Simulation summary

Ba5SrS4O2 (C2/m) was studied in PBEsol, where its m_e* equals 0.51 m_0. Sr₃SSe₂ (Immm) was studied in r²SCAN (remark: doubtful), where its m_e* equals 0.40 m_0. Within mBEEF, Ba₂AuP (R3̄m) is found to have a m_e* of 0.39 m_0.